Calculated properties

## Mg2ZnO3 in I4/mmm, -1.6% uniaxial strain along [001]
DFT (LDA) results
computed direct band gap: 3.491 eV

## VSe2 in R-3m, rhombohedral
PBEsol+DMFT results
maximum dynamically screened moment of a d shell in the paramagnetic state: 0.653 Bohr magnetons
maximum short-time (τ = 0) d-shell moment: 1.944 Bohr magnetons
quasiparticle mass enhancement factor m*/m_b: 1.655

## Nb2PtNi in P4/mmm, tetragonal
HSEsol+SOC results
computed band gap: 0.00 eV

## La2N in P4/mmm, tetragonal
DFT-HSE06 results
density of electronic states g(E) within roughly 0.2 eV on either side of the Fermi level: 0.647 states/eV per atom
Fermi velocity averaged over the Fermi surface: 5.128 10⁵ m/s

## Ca2Ge3O8 in C2/m
SevenNet-0 (machine-learned potential) results
cell volume per atom: 12.1 Å3/atom

## MnPbAl2 in I4/mmm
LDA+SOC results
density of electronic states g(E) within roughly 0.2 eV on either side of the Fermi level: 0.491 states/eV per atom
maximum spin magnetic moment on a single atom: 3.185 Bohr magnetons
max. abs. orbital moment on a single atom: 0.096 Bohr magnetons

## BaCa2Ag in P4/mmm, tetragonal
DFT-PBEsol results
Θ_D (elastic): 171.4 K

## ordered Cd0.5Zn0.5Se0.5Te0.5 in P3m1, trigonal
PET-OMat-S (machine-learned potential) results
formation energy from the elements: -0.52 eV atom⁻¹

## Be4Zn3CdSe8 in P1
OFR2 results
remark: doubtful: it includes the strain energy of another functional's geometry
formation energy from the elements: -0.78 eV atom⁻¹

## Cs3KAuI2Cl in Pm, monoclinic
DFT-PBEsol results
remark: doubtful
hole effective mass (harmonic mean over directions): 1.216 m₀

## Cs2CuAuI6 in I4/mmm, tetragonal
DFT-PBEsol results
remark: doubtful
low-frequency dielectric constant: 16.3

## Cs3TlF4 in R3m, rhombohedral, -2% biaxial strain in the (0001) plane
evGW0@r2SCAN results
computed band gap: 6.92 eV